DFT (r2SCAN) gives a freestanding 2.95-nm-thick (110)-oriented thin film of cubic RuAl in Pm-3m, #221 (14 layers of atoms, upper face decorated with ordered fluorine adatoms (7.9 nm⁻²), J ∥ [001], T = 300 K, decomposed by projected weight in spheres around the atoms) (remark: magnetic here, unlike the bulk, perhaps spuriously; functionals differ widely on its moments) a ballistic conductance projected onto the F adsorbate, normalized to the total of 0.2 %, a proportion of the total ballistic conductance G_bal on the Al and Ru atoms of plane 1 from the top of 6.8 %, a proportion of the total ballistic conductance G_bal on the Al and Ru atoms of plane 2 from the top of 7.2 %, a proportion of the total ballistic conductance G_bal on the Al and Ru atoms of plane 3 from the top of 6.1 %, a proportion of the total ballistic conductance G_bal on the Al and Ru atoms of plane 4 from the top of 7.5 % and a proportion of the total ballistic conductance G_bal on the Al and Ru atoms of plane 5 from the top of 7.3 %.

ωB97M-V//ωB97X-D3(BJ) predicts that the gas-phase dissociative ionization e⁻ + AlMe3(OMe2) → AlMe2(OMe2)⁺ + CH3 + 2 e⁻ (remark: not checked against measurements) has a thermodynamic threshold (T = 0 K) of 8.33 eV.

HSE06 (relaxed in HSE06) gives F interstitial in low-density amorphous InGaZnO4 (4.75 g/cm³) (site occupied as fluoride at defect charge -1, F bound 2.06 Å from Ga and 2.18 Å from In, electron chemical potential at the CBM, ½F2 reference state) (remark: a learned potential made the glass; not checked against measurements; one site in one model) a formation energy at charge -1 of -3.36 eV.

B2GP-PLYP-D3(BJ)//ωB97X-D3(BJ) gives gaseous W(OMe)⁺ (quintet, cation of: methoxotungsten) an electronic energy of the triplet state with respect to the quintet state of 0.35 eV.

r²SCAN ΔSCF predicts that F at the O position in rutile GeO2 (charge +1, atom: Ge with 5 O at 1.81 to 1.88 Å and 1 F at 2.02 Å, 2.0 Å from the defect) (remark: such values missed their lab check) has a Ge 2p binding energy shift with respect to the pristine bulk of 0.73 eV, an initial-state term of ΔE_B(Ge 2p) (defective minus perfect crystal) of 0.72 eV and a ΔE_B(Ge 2p) due to final-state effects (vs. the pristine host) of 0.01 eV.

PBEsol on rescaled r²SCAN geometries predicts that a freestanding 2.32-nm-thick (100)-oriented thin film of cubic Cu in Fm-3m, #225 (13-layer slab at 300 K, current in the [001] direction) (remark: not checked against measurements) has a width-normalized ballistic conductance at ΔE_F = -0.2 eV of 30.8 G₀/nm, a width-normalized ballistic conductance at ΔE_F = -0.1 eV of 31.4 G₀/nm, a width-normalized ballistic conductance at ΔE_F = +0.1 eV of 32.3 G₀/nm and a width-normalized ballistic conductance at ΔE_F = +0.2 eV of 33.0 G₀/nm.

r²SCAN+rVV10 gives a free-standing ZrO2 slab (parent phase: polar orthorhombic Pca21, orientation: (111), cation layers: 5) (polar axis along c, each face with 1 extra O in peroxide form per 46 Å² surface cell) (remark: not checked against measurements; it may have no barrier to the lower form; only metastable) a mean bond length of peroxide O bound to 2 cations (at the polarization's negative face) of 2.23 Å and a mean Bader charge of peroxide O bound to 2 cations (at the polarization's negative face) of -0.69 e.

harmonic transition-state theory on rev-vdW-DF2 gives SiHF3(a) → SiHF2(a) + F(a) on the Mo(110) facet (remark: this method missed its lab check on barriers; the path may rise further; it probably has a faster way to split; only an estimate, as no saddle converged) a log10(k_f/s⁻¹) at 200 °C of 11.2, a log10(k_f/s⁻¹) at 300 °C of 11.4, a log10(k_f/s⁻¹) at 400 °C of 11.6, a log10 of the reverse reaction rate per site in s⁻¹ at unit coverages and 300 °C of 1.2 and a base-10 logarithm of the reactive sticking coefficient at 300 °C of -2.1.